Compound, Space group, System, experiment, Functional, Remark, Result
YScCu2O4, P-3m1, -, -, r²SCAN, without LO-TO splitting, highest phonon wavenumber at q = 0 (without LO–TO splitting) 737 1/cm
Ga3In2NAs4, R3m, "(0001) biaxial strain, ε = +3%", -, GGA-PBEsol, -, min. optical phonon freq. at Γ (imag. as negative) 35.17 1/cm
CuBa4, Pm-3m, -, -, SG4, without LO-TO splitting, highest phonon wavenumber at q = 0 (without LO–TO splitting) 115 1/cm
Mg4SSeTe2, P3m1, -, -, LDA, -, enthalpy of formation -1.1 eV atom⁻¹
chalcopyrite CuBSe2, -, "(001) biaxial strain, ε = +1%", -, GGA-PBEsol, -, average volume per atom 17 Å3/atom
strontium metatantalate (SrTa2O6), C2/m, in the unit cell of CaTa2O6, "unstrained SrTa2O6 (orthorhombic, Pnma): band gap = 4.4 eV", HSE, -, computed Eg^dir 5.762 eV
B1 burnt lime, -, -, band gap = 7.0 eV, WC, -, computed electronic band gap 3.6 eV
La2Br4ICl, Amm2, under 4 GPa pressure, -, GGA-PBEsol, without LO-TO splitting, highest phonon wavenumber at q = 0 (without LO–TO splitting) 202 1/cm